Calculated properties

Within BLYP, Mg3ZnO4 in P3m1 (ε_[0001] = +2%, uniaxial) is found to have a strain energy per atom of 2.667 meV per atom and an applied uniaxial stress (σ > 0 for tension) of 3.349 GPa. GeSn6C in P3m1 (ε_biax = -1.2% in the (0001) plane) was studied in PET-MAD-S 1.6 (machine-learned potential), where its strain energy per atom equals 2.028 meV per atom and its mean in-plane normal stress in the tension-positive convention equals -0.954 GPa. MgYIr2Ga2 in P-3m1 (-2% biaxial strain in the (0001) plane) was studied in MACE-MPA-0 (machine-learned potential), where its strain energy per atom equals 10.28 meV per atom and its mean in-plane normal stress in the tension-positive convention equals -4.570 GPa. Within r²SCAN, Tl2HgSiSe4 in I-42m (under biaxial strain of +3% in the (100) plane, other dimensions fixed) is found to have a strain energy per atom of 10.76 meV per atom and a mean in-plane normal stress in the tension-positive convention of 1.930 GPa. Within SevenNet-l3i5 (machine-learned potential), 10H-zinc sulfide (under biaxial strain of -2.4% in the (0001) plane, other dimensions fixed) is found to have a strain energy per atom of 12.80 meV per atom and a mean in-plane normal stress in the tension-positive convention of -4.451 GPa. Within PBEsol, Ba3SrAg4Se6 in Cm (under biaxial strain of -1.5% in the (100) plane, other dimensions fixed) (remark: doubtful: two programs disagree under PBEsol) is found to have a strain energy per atom of 4.470 meV per atom. Within MS1, beta-silicon nitride in P63/m (ε_[11-20] = -1.5%, uniaxial) is found to have a strain energy per atom of 2.722 meV per atom and an applied uniaxial stress (σ > 0 for tension) of -4.963 GPa. 2H-SiGe (ε_biax = -1.2% in the (0001) plane) was studied in MS1, where its strain energy per atom equals 4.737 meV per atom and its mean in-plane normal stress in the tension-positive convention equals -2.956 GPa.